First-principles data

## MgZn2S3 (space group No. 71)
HSE results
theoretical E_gap: 1.4 eV

## Na4BaSb2 (space group No. 166), in the Na4BaAs2 lattice
GW (G0W0 from PBEsol) results
theoretical E_gap: 1.7 eV

## BiNbO4 (space group No. 36)
HSE results
theoretical E_gap: 3.7 eV
experiment: BiNbO4 (phase not stated): band gap = 3.5 eV

## LaScP2 (space group No. 166)
HSE12s results
theoretical E_gap: 0.0 eV

## SnZrCl6 (space group R-3)
DD-r2SCANH results
theoretical E_gap: 4.1 eV

## CaB2SiS6 (space group No. 1)
GW (G0W0 from HSE06) results
theoretical E_gap: 4.5 eV

## SrBeSbH (space group P3m1)
r²SCAN results
theoretical E_gap: 1.7 eV

## Sr2Ca4TeSe5 (space group No. 12)
DSH results
theoretical E_gap: 3.2 eV